formula	space group	system	method	result
tetragonal Ti₂GaSb₃	#115	on the lattice of Zr2GaSb3	DFT-PBEsol	near-Fermi-level density of states (DOS, window half-width ≈ 0.2 eV) 0.525 states/eV per atom
tetragonal ScZr₄NbSi₄	#83	-	DFT (r2SCAN)	near-Fermi-level density of states (DOS, window half-width ≈ 0.2 eV) 0.727 states/eV per atom
orthorhombic WPdPt	#63	+2.4% biaxial strain in the (100) plane	DFT (LDA)	near-Fermi-level density of states (DOS, window half-width ≈ 0.2 eV) 0.648 states/eV per atom
hexagonal TaRhCo	#194	-1.5% biaxial strain in the (0001) plane	PBEsol+SOC	near-Fermi-level density of states (DOS, window half-width ≈ 0.2 eV) 0.866 states/eV per atom
orthorhombic W₂IrNi	#47	on the lattice of W2IrPt	TM	near-Fermi-level density of states (DOS, window half-width ≈ 0.2 eV) 0.788 states/eV per atom; mean Fermi velocity ⟨vF⟩ 3.463 10⁵ m/s
monoclinic TaWZr₂C₄	#10	on the lattice of TaWV2C4	hybrid DFT (HSE06)	near-Fermi-level density of states (DOS, window half-width ≈ 0.2 eV) 0.224 states/eV per atom
hexagonal Mg₅Cu	#189	-	DFT (r2SCAN)	near-Fermi-level density of states (DOS, window half-width ≈ 0.2 eV) 0.262 states/eV per atom; intraband plasma frequency ωp (isotropic average) 6.255 eV; in-plane Drude plasma frequency 6.067 eV; bare c-axis plasma frequency ωp,c 6.614 eV; ρ0λ averaged over transport directions 13.41 10⁻¹⁶ Ω m²; product of resistivity and electron mean free path in the ab plane 14.01 10⁻¹⁶ Ω m²
monoclinic Pd₅Sn	#12	-	WC	near-Fermi-level density of states (DOS, window half-width ≈ 0.2 eV) 0.603 states/eV per atom
antiperovskite La₃InO	-	at 1 GPa	DFT (r2SCAN)	near-Fermi-level density of states (DOS, window half-width ≈ 0.2 eV) 0.579 states/eV per atom
orthorhombic Ti₂PtAu	#65	-	DFT (LDA)	near-Fermi-level density of states (DOS, window half-width ≈ 0.2 eV) 1.102 states/eV per atom; mean Fermi velocity ⟨vF⟩ 3.766 10⁵ m/s
monoclinic Cu₅Au	#12	-	DFT-PBEsol	near-Fermi-level density of states (DOS, window half-width ≈ 0.2 eV) 0.298 states/eV per atom
hexagonal LaPd₂Al₃	#191	-	HSEsol	near-Fermi-level density of states (DOS, window half-width ≈ 0.2 eV) 0.286 states/eV per atom